Computed values

With r²SCAN, we obtain for a neutral Pt vacancy (site 3 of 5) in Pt12AgZn3 (space group P4/mmm) (32-atom cell, from the pure elements) a formation energy of 1.3 eV.

With r²SCAN, we obtain for a neutral vacancy on the Pt sublattice ($\mathrm{V_{Pt}}$) in cubic CmPt$_2$ (space group Fd$\bar{3}$m) (24-atom supercell, Cm-rich conditions) a formation energy of 1.0 eV.

Calculations on a neutral Sr vacancy (site 1 of 7) in BaSr15 (space group P4/mmm) (32-atom cell, Sr-rich) with SG4 (remark: doubtful: it includes the strain energy of another functional's geometry) yield a formation energy of 1.2 eV.

Calculations on a neutral Sb interstitial in Ga3As2Sb (space group R3) (24-atom cell, from the pure elements) with AM05 (remark: doubtful: it includes the strain energy of another functional's geometry) yield a formation energy of 3.3 eV.

Calculations on a neutral vacancy on the Zr sublattice ($\mathrm{V_{Zr}}$) in rhombohedral Zr$_2$Nb$_5$C$_3$ (space group R$\bar{3}$m) (40-atom supercell, referenced to the pure elements) with GGA-PBEsol yield a formation energy of 2.7 eV.

Calculations on a neutral Re vacancy in a sheet of ReOF2 (32-atom cell, from the pure elements) with GGA-PBEsol yield a formation energy of 2.6 eV.

Calculations on a neutral C interstitial in ZrGe (space group Cmcm) (24-atom cell, Zr-rich) with HSE06 (remark: doubtful: it includes the strain energy of another functional's geometry) yield a formation energy of 2.0 eV.

With GGA-PBEsol, we obtain for a neutral As-on-Ni antisite in nickeline (NiAs) (space group P63/mmc) (32-atom cell, Ni-rich) a formation energy of 2.8 eV.

Calculations on a neutral vacancy on the O sublattice ($\mathrm{V_{O}}$) (site 4 of 14) in α-yttrium pyrosilicate (44-atom supercell, referenced to the pure elements) with HSE06 yield a formation energy of 6.0 eV.

With GGA-PBEsol, we obtain for a neutral vacancy on the La sublattice ($\mathrm{V_{La}}$) in rhombohedral LaTlSe$_2$ (space group R$\bar{3}$m) (28-atom supercell, referenced to the pure elements) a formation energy of 7.3 eV.

With r²SCAN, we obtain for a neutral P-on-Co antisite in RhCoP (space group P4/nmm) (24-atom cell, from the pure elements) a formation energy of 2.6 eV.

With r²SCAN+D4, we obtain for a neutral vacancy on the Al sublattice ($\mathrm{V_{Al}}$) (next to 2 Ag and 10 Cu) in orthorhombic Ag$_2$Cu$_7$Al$_3$ (space group Imm2) (36-atom supercell, referenced to the pure elements) (remark: doubtful: it includes the strain energy of another functional's geometry) a formation energy of 1.9 eV.

Calculations on a neutral vacancy on the Ge sublattice ($\mathrm{V_{Ge}}$) (site 7 of 11) in orthorhombic SnGe$_{15}$ (space group Amm2) (32-atom supercell, Sn-rich conditions) with LDA (remark: doubtful) yield a formation energy of 1.6 eV.

Calculations on a neutral I antisite on the S site ($\mathrm{I_{S}}$) (site 1 of 2) in monoclinic ZrS$_2$I$_2$ (space group C2/m) (30-atom supercell, referenced to the pure elements) with LDA (remark: doubtful: it includes the strain energy of another functional's geometry) yield a formation energy of 0.6 eV.

With GGA-PBEsol, we obtain for a neutral Sb interstitial in In3Al4AsSb6 (space group R3m) (42-atom cell, from the pure elements) a formation energy of 2.2 eV.

Calculations on a neutral vacancy on the Nb sublattice ($\mathrm{V_{Nb}}$) (site 1 of 2) in tetragonal Nb$_5$MoSn$_2$ (space group P$\bar{4}$m2) (32-atom supercell, referenced to the pure elements) with MACE-MPA-0 (machine-learned potential) yield a formation energy of 2.4 eV.

Calculations on the neutral Li self-interstitial ($\mathrm{Li_{i}}$) in trigonal LiTl$_2$GaF$_6$ (space group P$\bar{3}$m1) (30-atom supercell, referenced to the pure elements) with LDA (remark: doubtful: it includes the strain energy of another functional's geometry) yield a formation energy of -0.4 eV.

With r²SCAN, we obtain for a neutral vacancy on the W sublattice ($\mathrm{v_{W}}$) in tetragonal VW$_2$B$_2$ (space group P4/mbm) (30-atom supercell, referenced to the pure elements) a formation energy of 3.1 eV.

With HSE06, we obtain for a neutral O vacancy in LaPbSbO6 (space group P312) (27-atom cell, from the pure elements) (remark: doubtful: it includes the strain energy of another functional's geometry) a formation energy of 2.5 eV.

With r²SCAN, we obtain for a neutral Mn antisite on the W site ($\mathrm{Mn_{W}}$) (site 1 of 2) in rhombohedral Mn$_3$WO$_6$ (space group R$\bar{3}$) (40-atom supercell, referenced to the pure elements) (remark: not the ground state) a formation energy of 1.1 eV.

Calculations on a neutral N vacancy (site 1 of 2) in Zr8Al2C3N3 (space group P-3m1) (48-atom cell, from the pure elements) with r²SCAN yield a formation energy of 3.7 eV.

With HSE06, we obtain for a neutral S vacancy (site 4 of 7) in Cd5Zn2S7 (space group Cm) (28-atom cell, from the pure elements) (remark: doubtful: it includes the strain energy of another functional's geometry) a formation energy of 2.8 eV.

With r²SCAN, we obtain for the neutral F self-interstitial ($\mathrm{F_{i}}$) in cubic Tl$_2$VF$_6$ (space group Fm$\bar{3}$m) (36-atom supercell, referenced to the pure elements) (remark: doubtful: the reference from which the result counts may be unsound) a formation energy of -0.2 eV.

Calculations on a neutral vacancy on the As sublattice ($\mathrm{V_{As}}$) in rhombohedral Na$_4$BaAs$_2$ (space group R$\bar{3}$m) (28-atom supercell, referenced to the pure elements) with r²SCAN+D3(BJ) (remark: doubtful: it includes the strain energy of another functional's geometry) yield a formation energy of 3.8 eV.